Within DFT-HSE06, beta-LiUO2(AsO4) [P-1] is found to have an electronic permittivity of 2.99, a refractive index of 1.73, a birefringence of 0.100, a reflectance below the gap of 0.071 and an electronic polarisability of 12.4 Å³ per formula unit.

Within DFT-r2SCAN, Ca₄PrO₁₀B₃ [Cm] (remark: 4f levels left out) is found to have a switching barrier upper bound of 160 meV/atom, a polar well depth upper bound of 141 meV/atom, an ideal switching field upper bound of 170 MV/cm and a non-polar reference's energy above the crystal of 141 meV/atom.